Task: estimate the r²SCAN result for Se substituting for O in monoclinic HfO2 (O site with Hf coordination number 4 and average bond distance 2.20 Å, supercell moment 1 μB for charge +5, 0 μB for charge +4) (remark: it has rearranged away from the named sites; one charge is never the lowest (negative U); an unsure charge correction; one charge would lose its carrier to a band; such values missed their lab check).
Answer: effective vibrational energy ħΩ of the charge +5 state along the +5/+4 configuration coordinate 24 meV, structural relaxation energy of the q = +4 state from the atomic positions of the q = +5 state 0.78 eV, Huang–Rhys factor for lattice relaxation after the charge-state change +5 → +4, evaluated in charge state +4 21, effective vibrational energy ħΩ of the charge +4 state along the +5/+4 configuration coordinate 28 meV and full width at half maximum of the emission band at 0 K for electron capture at charge +5 0.47 eV